Simulation summary

gas-phase dissociation (SiMe2OMe)2O⁺ (rearranged) → CH3Si(O)(CH3)OSi(CH3)2OCH3 + CH3⁺, parent molecule: 1,3-dimethoxytetramethyldisiloxane | ωB97M-V//ωB97X-D3(BJ) (remark: not checked against measurements) | 0 K dissociation energy 5.18 eV
gas-phase dissociation InMe(SiMe3)⁺ → In(SiMe3) + CH3⁺ | ωB97M-V//ωB97X-D3(BJ) (remark: not checked against measurements) | 0 K dissociation energy 5.86 eV
the gas-phase dissociation TaCl5(PH3)⁺ (in loosely held pieces) → TaCl4(PH3) + Cl⁺ | ωB97M-V//ωB97X-D3(BJ) (remark: not checked against measurements; DFT may falsely share the charge between the ion's pieces) | 0 K dissociation energy 7.12 eV
gas-phase dissociation Ru(OMe)⁺ → Ru⁺ + OCH3 | ωB97M-V//ωB97X-D3(BJ) (remark: not checked against measurements; an atom's spin-orbit lowering may be too small) | 0 K dissociation energy 2.46 eV
bond cleavage in isolated GeCl(OH)<sub>3</sub>⁻ giving GeCl(OH)<sub>2</sub> + OH⁻ | ωB97M-V//ωB97X-D3(BJ) (remark: not checked against measurements) | 0 K dissociation energy 3.47 eV
GaFI<sub>2</sub>⁺ → F⁺ + GaI<sub>2</sub> in the gas phase | ωB97M-V//ωB97X-D3(BJ) (remark: not checked against measurements) | 0 K dissociation energy 12.56 eV
gas-phase elimination of atomic fluorine from GeFI<sub>2</sub>⁺ yielding GeI<sub>2</sub>⁺ | ωB97M-V//ωB97X-D3(BJ) (remark: not checked against measurements) | 0 K dissociation energy 4.29 eV
H atom loss from gas-phase CHBrI<sub>2</sub>⁻ to give CBrI<sub>2</sub>⁻ | ωB97M-V//ωB97X-D3(BJ) (remark: not checked against measurements) | 0 K dissociation energy 2.99 eV